## pristine Rh(111), ordered monolayer of the phosphonic acid C12H27O3P (R-PO(OH)2 → RPO3H* + ½ H2, R = dodecyl), packing density 4.02 molecules/nm², 1 per supercell
optB88-vdW on rev-vdW-DF2 geometries results
remark: not checked against measurements
SAM formation energy per molecule vs the unfunctionalized surface and gas-phase precursor (negative if exothermic): -2.92 eV

## HNMe2 adsorbed on Si(100)-(2×1), with one NH2 and one H on each dimer, and every NH2 on the same side of the row, molecular adsorption, coverage 0.85 nm⁻²
HSE06-D3//r²SCAN+rVV10 results
remark: not checked against measurements
adsorption energy (negative if bound): -0.53 eV